Computed values

Calculations on WF6 on clean amorphous InGaZnO4 (intact molecule, surface coverage 0.86 nm^-2) with r2SCAN+rVV10 (remark: partly dissociated, with a bond stretched by over 18%; one small patch, and a learned potential made the glass; a bond of the surface opens) yield a minimum F-Zn distance between adsorbate F and surface Zn of 2.19 Å, a minimum F-Ga distance between adsorbate F and surface Ga of 1.84 Å, a minimum W-O distance between adsorbate W and surface O of 1.79 Å and a largest change in W-F bond length on adsorption of 0.406 Å. Calculations on atomic F adsorbed on bare zinc-blende ZnS(110) (adsorbate surface density 0.82 × 10¹⁸ m⁻²) with r2SCAN+rVV10 (remark: a bond of the surface opens) yield a minimum F-Zn distance between adsorbate F and surface Zn of 1.96 Å. With r2SCAN+rVV10, we obtain for WF6 adsorbed on hydroxylated wurtzite ZnO(0001), with 5.6 bridging OH per nm² (coverage 0.92 per nm², intact) (remark: the slab has an unscreened polarization field; a bond of the surface opens) a minimum F-Zn distance between adsorbate F and surface Zn of 2.04 Å, a minimum W-O distance between adsorbate W and surface O of 1.76 Å, a closest H···F hydrogen-bonding contact, surface O-H as donor of 1.68 Å and a largest change in W-F bond length on adsorption of 0.264 Å.